Calculated properties

compound  system  theory  remark  result
rutile TiO2 with 2 Sc for Ti and 1 O vacancy in 16 formula units  lowest arrangement found, stress-free, space group P1, the ideal rutile cell's axes a ≤ b  r2SCAN+rVV10  this method missed its lab check; the rutile cell can't hold a distortion that may lower it; the cell is polar, so this may be a frozen ferroelectric's response; undoped rutile TiO2 comes out much too soft  soft TO mode frequency for E ∥ a 203 cm-1; ω_soft (E ∥ b) 197 cm-1; frequency of the soft mode polarized along c 44 cm-1; fraction of the a-axis ionic permittivity due to the soft mode 0.10; soft-mode fraction of the ionic dielectric constant along b 0.12; fractional soft-mode contribution to ε_ion along c 0.74
Sn_6 cluster on Ru(0001) with a 1/4 ML (2×2) O overlayer in hcp hollow sites  lowest total energy among the structures sampled, no cluster-surface reaction  DFT-PBEsol  the same calculation in r2SCAN+rVV10 missed its lab check; a larger cell may hold a lower, longer shape; the program warned about an electronic state  binding energy per atom relative to free atoms (positive = bound) 4.40 eV
non-crystalline InGaZnO4 formed by cooling at 3 kelvin per picosecond  Ga atom (bonded to 4 O; 3.93 Å from the defect) at an O vacancy holding one H (charge +1; as H on metal; the missing O was bonded to 1 In, 1 Ga and 2 Zn; nearest metals Zn at 1.8 Å, In at 2.2 Å, Zn at 2.3 Å, Zn at 3.0 Å and Ga at 3.1 Å)  DFT-r2SCAN  such values missed their lab check; a learned potential made the glass  C_Q(⁷¹Ga) -16.4 MHz; electric field gradient asymmetry parameter 0.46
short-circuited TiN(111)/Hf0.5Zr0.5O2(001)/TiN(111) capacitor with a polar Pca2_1 film and Ti-terminated electrodes  8 cation planes thick, ordered alloy, rock-salt TiN strained to fit the film, abrupt single-domain model, polarization counted from cubic fluorite, with 1 O added for each outermost cation at its top interface  RPBE on r2SCAN+rVV10 geometries  not checked against measurements  energy difference between polarization states (up minus down) -0.23 J/m^2